Calculated properties

| crystal | symmetry | case | functional | remark | theoretical E$_{g}$^dir [eV] | expt. |
|---|---|---|---|---|---|---|
| MgPbSSe | R3m | -2.4% biaxial strain in (11$\bar{2}$0), no Poisson relaxation | HSE06@PBE | - | 1.589 | - |
| beta-gallium oxide | - | +3% biaxial strain in (001), no Poisson relaxation | DFT-PBE | - | 1.455 | unstrained Ga2O3 (β, monoclinic, C2/m): smallest direct gap = 4.76 eV |
| KCdSb | P4/nmm | +0.75% uniaxial strain along [110] | r²SCAN+SOC | doubtful: the gap is so narrow that the bands may be crossed or inverted | 0.030 | - |
| ordered ZnS$_{0.75}$Se$_{0.25}$ | P3m1 | -2% (0001) biaxial strain | GLLB-SC | - | 2.517 | - |
| CsBiZr$_{2}$O$_{6}$ | P4/mmm | - | HSE06@PBE | - | 4.013 | - |
| Mg$_{2}$SO | P4/mmm | -0.5% (001) biaxial strain | DFT-PBEsol | - | 3.150 | - |
| SnO (tin monoxide) | - | 2D form, biaxially strained in plane by +1% | DFT-PBEsol | - | 2.983 | - |
| LuNbO$_{4}$ (lutetium niobate) | P$\bar{4}$m2 | under 7.5 GPa pressure | DFT-r2SCAN | - | 2.345 | - |